Simulation summary

Crystal  System  Method  Remark  Result
the reaction SiH3N(CH3)2* → N(CH3)2* + SiH3* on Si-terminated tetragonal MoSi2(112) precovered with 1.8 C6H6 per nm²  1.65 nm² cell  harmonic transition-state theory on r2SCAN+rVV10//rev-vdW-DF2  the same calculation in rev-vdW-DF2 missed its lab check on clean surfaces' barriers; an adsorbed state may be short-lived; the barrier may be too high, as the path starts above the reactants' lowest state; the surface itself rearranges; may be too fast, as any rise to the separated fragments isn't counted  log10 of the forward rate constant in s⁻¹ at 200 °C 1.3; log10 of the forward rate constant in s⁻¹ at 300 °C 3.4; log10 of the forward rate constant in s⁻¹ at 400 °C 4.8
reaction Ru(dmbd)(CO)3* + O* → Ru(CO)3* + CH3C(CH2)C(CH3)CH2O* on Ru(10-15) precovered with 5.9 O per nm²  1.69 nm² cell, dmbd: 2,3-dimethylbutadiene  harmonic transition-state theory on optB88-vdW//rev-vdW-DF2  the same calculation in rev-vdW-DF2 missed its lab check on clean surfaces' barriers; the layer rearranges into a higher form than its reference, and a lower one may exist; the search may have missed a lower arrangement of the layer; only an estimate, as no saddle converged; may be too fast, as any rise to the separated fragments isn't counted  log10 of the forward rate constant in s⁻¹ at 200 °C, per site at unit coverages -3.4; log10 of the forward rate constant in s⁻¹ at 300 °C, per site at unit coverages 0.2; log10 of the forward rate constant in s⁻¹ at 400 °C, per site at unit coverages 2.7
the reaction IrO(acac)* → Ir(acac)* + O* on Ir(100)  acac: acetylacetonate  harmonic transition-state theory on RPBE//rev-vdW-DF2  -  log10 of the forward rate constant in s⁻¹ at 200 °C 5.5; log10 of the forward rate constant in s⁻¹ at 300 °C 6.9; log10 of the forward rate constant in s⁻¹ at 400 °C 7.9; log10 of the site-normalized backward rate constant in s⁻¹ at unit coverages, 300 °C 4.3
bond cleavage in TiBr4* giving TiBr3* + Br* on Si-terminated C54-TiSi2(111) after preadsorption of 17.6 H atoms nm⁻²  A = 1.36 nm²  harmonic transition-state theory on r2SCAN+rVV10//rev-vdW-DF2  the same calculation in rev-vdW-DF2 missed its lab check on clean surfaces' barriers; the surface itself rearranges; an adsorbed state may be short-lived; the layer has a lower arrangement that the search missed; the search may have missed a lower arrangement of the layer; may include a further rebuilding of the surface; may be too fast, as any rise to the separated fragments isn't counted  log10 of the forward rate constant in s⁻¹ at 200 °C 4.8; log10 of the forward rate constant in s⁻¹ at 300 °C 6.2; log10 of the forward rate constant in s⁻¹ at 400 °C 7.1
reaction AlH2(N(CH3)2)* → AlH2* + N(CH3)2* on Al/Cu-terminated θ-CuAl2(101)  -  harmonic transition-state theory on rev-vdW-DF2  this method missed its lab check on barriers  log10 of the forward rate constant in s⁻¹ at 200 °C 6.1; log10 of the forward rate constant in s⁻¹ at 300 °C 7.5; log10 of the forward rate constant in s⁻¹ at 400 °C 8.4; log10 of the site-normalized backward rate constant in s⁻¹ at unit coverages, 300 °C 9.8; log10 of the reactive sticking coefficient at 300 °C 0.0
reaction Al(N(CH3)2)3* + Ni(tmeda)Cl2* → Al(N(CH3)2)3Cl* + Ni(tmeda)Cl* on Al-terminated NiAl(100)  tmeda: tetramethylethylenediamine  harmonic transition-state theory on optB88-vdW//rev-vdW-DF2  the same calculation in rev-vdW-DF2 missed its lab check on barriers; a much lower path may exist  log10 of the forward rate constant in s⁻¹ at 200 °C, per site at unit coverages -8.8; log10 of the forward rate constant in s⁻¹ at 300 °C, per site at unit coverages -4.8; log10 of the forward rate constant in s⁻¹ at 400 °C, per site at unit coverages -2.0; log10 of the site-normalized backward rate constant in s⁻¹ at unit coverages, 300 °C -3.1
SiH4* → SiH3* + H* over Si-terminated NbSi2(10-12) in the presence of 3.9 N(CH3)2 per nm²  A = 1.53 nm²  harmonic transition-state theory on r2SCAN+rVV10//rev-vdW-DF2  the same calculation in rev-vdW-DF2 missed its lab check on clean surfaces' barriers; the layer rearranges into a higher form than its reference, and a lower one may exist; it may split as it lands  log10 of the forward rate constant in s⁻¹ at 200 °C 13.0; log10 of the forward rate constant in s⁻¹ at 300 °C 13.1; log10 of the forward rate constant in s⁻¹ at 400 °C 13.1
the reaction CH2* → CH* + H* on Co/Si-terminated CoSi2(110)  -  harmonic transition-state theory on r2SCAN+rVV10//rev-vdW-DF2  the same calculation in rev-vdW-DF2 missed its lab check on barriers; a much lower path may exist  log10 of the forward rate constant in s⁻¹ at 200 °C -0.8; log10 of the forward rate constant in s⁻¹ at 300 °C 1.7; log10 of the forward rate constant in s⁻¹ at 400 °C 3.4; log10 of the site-normalized backward rate constant in s⁻¹ at unit coverages, 300 °C 3.0